Crystal; Case; Theory; Remark; Result
iPrOH adsorbed on bare Ta(110); non-dissociative adsorption, θ = 0.81 nm⁻²; r²SCAN+rVV10; "this method missed its lab check; at best metastable, as a reacted form is lower in r2SCAN+rVV10"; electronic adsorption energy ΔE_ads, exothermic negative -1.35 eV
HfI4 on an amorphous SiO2 film surface with [OH] = 4.1 nm⁻²; non-dissociative adsorption, θ = 0.69 nm⁻²; HSE06-D3//r²SCAN+rVV10; "the same calculation in r2SCAN+rVV10 missed its lab check; one small patch, and a learned potential made the glass; the surface is metastable, as it has a lower form"; electronic adsorption energy ΔE_ads, exothermic negative -1.65 eV
RuO2_ads on ruthenium (10-15); -; RPBE//rev-vdW-DF2; the same calculation in rev-vdW-DF2 missed its lab check; "adsorbate binding energy (negative = attractive) -5.17 eV; formation energy referenced to solid Ru and gas-phase H2O and H2 0.10 eV"
SiH4 on the (111) face of fluorinated bixbyite Y2O3 with 3.1 bridging F/nm²; non-dissociative adsorption, θ = 0.52 nm⁻²; rev-vdW-DF2//r²SCAN+rVV10; not checked against measurements; electronic adsorption energy ΔE_ads, exothermic negative -0.41 eV
BF3 over fluorinated rutile TiO2(110) bearing F at 5.2 nm⁻² in terminal and 5.2 nm⁻² in bridging sites; non-dissociative adsorption, θ = 0.87 nm⁻²; ωB97M-V//r²SCAN+rVV10; "not checked against measurements; depends on the slab's thickness; the surface is metastable, as it has a lower form"; electronic adsorption energy ΔE_ads, exothermic negative -0.31 eV
adsorbed H2O2 on a fluorinated monoclinic ZrO2 (-111) surface carrying 18.0 F atoms per nm²; non-dissociative adsorption, θ = 0.75 nm⁻²; r²SCAN+rVV10; "not checked against measurements; the surface is metastable, as it has a lower form; a bond of the surface opens"; electronic adsorption energy ΔE_ads, exothermic negative -1.08 eV
AlMeCl2 adsorbed on fluorinated α-Al2O3(0001), with 15.3 bridging F per nm²; non-dissociative adsorption, θ = 0.73 nm⁻²; rev-vdW-DF2//r²SCAN+rVV10; "not checked against measurements; counts from the monomer, though the vapour can be largely dimers"; electronic adsorption energy ΔE_ads, exothermic negative -0.34 eV
SiH4 on clean GaN(10-10); non-dissociative adsorption, θ = 1.01 nm⁻²; RPA+rSE@PBEsol//r²SCAN+rVV10; "not checked against measurements; at best metastable, as a reacted form is lower in r2SCAN+rVV10"; electronic adsorption energy ΔE_ads, exothermic negative -0.42 eV
aniline adsorbed on Si(100)-(2×1), with one Cl on each dimer atom; coverage 0.85 per nm², intact; r²SCAN+rVV10; not checked against measurements; electronic adsorption energy ΔE_ads, exothermic negative -0.39 eV
OH on clean GaAs(110); non-dissociative adsorption, θ = 0.74 nm⁻²; ωB97M-V//r²SCAN+rVV10; the same calculation in r2SCAN+rVV10 missed its lab check; electronic adsorption energy ΔE_ads, exothermic negative -2.53 eV
B2H6 adsorbed on bare TiN(100); coverage 0.86 per nm², intact; rev-vdW-DF2; the same calculation in r2SCAN+rVV10 missed its lab check; electronic adsorption energy ΔE_ads, exothermic negative -0.45 eV
SiPh(OMe)3 adsorbed on amorphous Si3N4 with 4.3 NH2 and 4.3 NH per nm²; non-dissociative adsorption, θ = 0.43 nm⁻²; RPBE-D3//r²SCAN+rVV10; "not checked against measurements; one small patch, and a learned potential made the glass; the surface is metastable, as it has a lower form"; electronic adsorption energy ΔE_ads, exothermic negative -1.08 eV
atomic F on B-precovered Ir(211) (16.4 B/nm²); slab cell with a surface area of 1.09 nm²; RPBE//rev-vdW-DF2; the same calculation in rev-vdW-DF2 missed its lab check on clean surfaces; "adsorbate binding energy (negative = attractive) -5.04 eV; adsorption energy penalty vs. the clean surface (positive = weaker binding) -1.25 eV"
RuCpEt(CO)2 adsorbed on bare W(110); coverage 0.88 per nm², intact; vdW-DF2; the same calculation in r2SCAN+rVV10 missed its lab check; electronic adsorption energy ΔE_ads, exothermic negative -1.74 eV
RuCpEt(CO)2 adsorbed on Mo(110), with half a layer of O in threefold hollows (2×1); non-dissociative adsorption, θ = 0.89 nm⁻²; vdW-DF2; not checked against measurements; electronic adsorption energy ΔE_ads, exothermic negative -0.09 eV
Mo((CH3)3CN)2(N(CH3)2)2 adsorbed on Si-terminated hexagonal MoSi2(10-11); -; r²SCAN+rVV10//rev-vdW-DF2; "the same calculation in rev-vdW-DF2 missed its lab check; some starts fell apart, so it may be short-lived"; "adsorbate binding energy (negative = attractive) -2.81 eV; energy of formation from Mo(s), CH4(g), NH3(g) and H2(g) 9.19 eV"
Ni(EtCp)2 adsorbed on Ni/Si-terminated NiSi(111); -; r²SCAN+rVV10//rev-vdW-DF2; the same calculation in rev-vdW-DF2 missed its lab check; "adsorbate binding energy (negative = attractive) -2.03 eV; formation energy referenced to solid Ni and gas-phase CH4 and H2 14.60 eV"
TaF4 adsorbed on N-terminated ε-TaN(10-11); -; rev-vdW-DF2; this method missed its lab check; "adsorbate binding energy (negative = attractive) -4.44 eV; formation energy referenced to solid Ta and gas-phase HF and H2 -7.32 eV"
CH2CHCHCO_ads on rhodium (111); -; rev-vdW-DF2; this method missed its lab check; "adsorbate binding energy (negative = attractive) -3.00 eV; E_f [CH4(g)/H2O(g)/H2(g) reference] 3.42 eV"
SiBr4 adsorbate on the silicon-terminated (112) face of tetragonal-phase WSi2; -; optB88-vdW//rev-vdW-DF2; the same calculation in rev-vdW-DF2 missed its lab check; "adsorbate binding energy (negative = attractive) -0.65 eV; E_f [HBr(g)/SiH4(g)/H2(g) reference] -3.73 eV"
ZnEt2 adsorbed on amorphous Si2N2O with 1.7 NH2, 3.4 OH and 3.4 NH per nm²; non-dissociative adsorption, θ = 0.85 nm⁻²; RPBE-D3//r²SCAN+rVV10; "not checked against measurements; one small patch, and a learned potential made the glass; the surface is metastable, as it has a lower form"; electronic adsorption energy ΔE_ads, exothermic negative -0.77 eV
AlEt3 adsorbed on hydroxylated monoclinic HfO2(-111), with 2.3 terminal OH, 2.3 bridging OH and 2.3 H2O per nm²; non-dissociative adsorption, θ = 0.76 nm⁻²; ωB97M-V//r²SCAN+rVV10; "not checked against measurements; counts from the monomer, though the vapour can be largely dimers; a bond of the surface opens"; electronic adsorption energy ΔE_ads, exothermic negative -1.89 eV
MgCp2 adsorbed on a free sheet of graphene; non-dissociative adsorption, θ = 0.77 nm⁻²; RPBE-D3//r²SCAN+rVV10; not checked against measurements; electronic adsorption energy ΔE_ads, exothermic negative -0.47 eV
OH adsorbed on hydroxylated rutile SnO2(110), with 4.7 terminal OH and 4.7 bridging OH per nm²; coverage 0.78 per nm², intact; ωB97M-V//r²SCAN+rVV10; "not checked against measurements; depends on the slab's thickness; at best metastable, as a reacted form is lower in r2SCAN+rVV10"; electronic adsorption energy ΔE_ads, exothermic negative -0.23 eV
RuCpEt(CO)2 adsorbed on bare Co(0001); coverage 0.68 per nm², intact; vdW-DF2; the same calculation in r2SCAN+rVV10 missed its lab check; electronic adsorption energy ΔE_ads, exothermic negative -0.51 eV
pyrrole adsorbed on bare Cu2O(111); non-dissociative adsorption, θ = 0.81 nm⁻²; rev-vdW-DF2//r²SCAN+rVV10; the surface is metastable, as it has a lower form; electronic adsorption energy ΔE_ads, exothermic negative -1.51 eV
GaEt3 adsorbed on a free monolayer of h-BN; coverage 0.74 per nm², intact; RPBE-D3//r²SCAN+rVV10; not checked against measurements; electronic adsorption energy ΔE_ads, exothermic negative -0.65 eV
SiCl4 adsorbed on H-terminated 4H-SiC(000-1), with one H on each top C atom; non-dissociative adsorption, θ = 1.02 nm⁻²; CCSD(T)-corrected RPA+rSE//r²SCAN+rVV10; "not checked against measurements; the cluster correction is less sure than usual"; electronic adsorption energy ΔE_ads, exothermic negative -0.31 eV
HfCl4/monolayer WS2, freestanding; non-dissociative adsorption, θ = 0.72 nm⁻²; RPA+rSE@PBEsol//r²SCAN+rVV10; not checked against measurements; electronic adsorption energy ΔE_ads, exothermic negative -0.45 eV
CH3CHNCH3 adsorbed on the (010) surface of ScSi with mixed Sc/Si termination (lattice parameters c < a < b); -; r²SCAN+rVV10//rev-vdW-DF2; "the same calculation in rev-vdW-DF2 missed its lab check; the program warned about an electronic state"; "adsorbate binding energy (negative = attractive) -1.66 eV; E_f [CH4(g)/NH3(g)/H2(g) reference] 2.25 eV"
Ru(chd)(CO)3 adsorbed on Al-terminated RuAl(100); chd: 1,3-cyclohexadiene; rev-vdW-DF2; "this method missed its lab check; an adsorbed state has a lower form, perhaps behind a barrier"; "adsorbate binding energy (negative = attractive) -1.24 eV; energy of formation from Ru(s), CH4(g), H2O(g) and H2(g) 10.77 eV"
Si-terminated TiSi(210) slab with HCN adsorbed (bulk axes b < c < a); -; optB88-vdW//rev-vdW-DF2; the same calculation in rev-vdW-DF2 missed its lab check; "adsorbate binding energy (negative = attractive) -1.73 eV; E_f [CH4(g)/NH3(g)/H2(g) reference] 1.37 eV"